Within DFT (PBE), Ir2RhAl3 in P-3m1 is found to have a resistivity times mean free path, ρλ (along c) of 19.74 10⁻¹⁶ Ω m² and an energy of mixing from IrAl and RhAl in the Pm-3m structure of -1.803 meV/atom.